Computed values

[PET-OMat-S (machine-learned potential)] Ag3SbO4 (P-43n), +2% uniaxial strain along [110], other dimensions held (remark: without LO-TO splitting): highest-frequency Γ mode without LO–TO splitting = 645 cm^-1
[r2SCAN meta-GGA] CaInCl₃ (Cmcm): density = 3.038 g/cm^3, average nearest-neighbor distance ⟨dNN⟩ = 2.803 Å, unit-cell edge length a = 4.063 Å, unit-cell edge length b = 13.56 Å, c = 10.37 Å, mean distance between the Cl site and its first-shell neighbors = 2.820 Å
[GGA-PBEsol] HfNbP2 (R3m) (remark: without LO-TO splitting): highest-frequency Γ mode without LO–TO splitting = 405 cm^-1
[SevenNet-0 (machine-learned potential)] diniobium nitride (P6₃/mmc): cell volume per atom = 13.9 Å³/atom